Calculated properties

| formula | space group | system | theory | atomic volume [A^3/atom] |
|---|---|---|---|---|
| Sr6SiGeO2 | Pmma | +0.8% biaxial strain in the (001) plane | SevenNet-0 (machine-learned potential) | 27 |